When the band of the O-C stretch of CH3 bonded to O (the 2nd highest in wavenumber of 3 such; one mode per cell) at the reacting site before the step O-Hf(OMe)3* + H2O → O-Hf(OH)(OMe)2* + MeOH (earlier: Hf(OMe)4 monomer binds at O-H and loses OMe as MeOH) on α-cristobalite SiO2(101) with 4.9 single silanols per nm² (1.6 nm² cell) is calculated with GGA-PBEsol (remark: not checked against measurements; rough, from few k-points), the total in-plane IR intensity per cell (both components added) is 210 km/mol.
We ran GGA-PBEsol on the band of the wag of NH2 bonded to Si (one mode per cell) at the reacting site after the step NH3(g) → NH2* + H* (at the two atoms of one dimer (bare Si and bare Si)) on (2×1) reconstruction of clean Si(001) (2.4 nm² supercell) (remark: not checked against measurements; the product may have lower forms) and found that its infrared intensity I⊥ (per cell, field perpendicular to the surface plane) is 0.0 km/mol.
We ran rev-vdW-DF2 on the band of the symmetric Si-H stretch of SiH2 bonded to two O (one mode per cell) at the reacting site after the step O-SiH2(NEt2)* + H2O → O-SiH2(OH)* + HNEt2 (earlier: SiH2(NEt2)2 binds at O-H and loses NEt2 as HNEt2) on amorphous InGaZnO4 with 6.9 OH per nm² (1.2 nm² cell) (remark: not checked against measurements; one small patch, and a learned potential made the glass; the product may have lower forms) and found that its infrared intensity I⊥ (per cell, field perpendicular to the surface plane) is 2.1 km/mol.
We ran r²SCAN+rVV10 on the band of the antisymmetric N-C stretch of CH3 bonded to N (mixed with the rock of CH3 bonded to N; one mode per cell) at the reacting site before the step SiMe3* → SiMe2* + Me* (earlier: SiMe3(NMe2) dissociates at its bond to NMe2) on bare Ru(0001) (1.0 nm² cell) (remark: not checked against measurements) and found that its infrared intensity I⊥ (per cell, field perpendicular to the surface plane) is 0.0 km/mol.
We ran r²SCAN+rVV10 on the band of the symmetric N-C stretch of CH3 bonded to N (the lower in wavenumber of 2 such; one mode per cell) at the reacting site after the step SiMe2(NMe2)2 → SiMe2(NMe2)* + NMe2* on bare monoclinic HfO2(-111) (1.3 nm² cell) (remark: not checked against measurements; the product may have lower forms) and found that its infrared intensity I⊥ (per cell, field perpendicular to the surface plane) is 56 km/mol.